First-principles data

We ran DFT (r2SCAN) on AgNi3 in Pm-3m (remark: doubtful) and found that its density of electronic states g(E) within roughly 0.2 eV on either side of the Fermi level is 1.000 states/eV per atom and its mean Fermi velocity ⟨vF⟩ is 3.247 10⁵ m/s. When V3IrRh in Cmcm is calculated with PET-OMat-S (machine-learned potential), the volume per atom is 13.8 Å3/atom.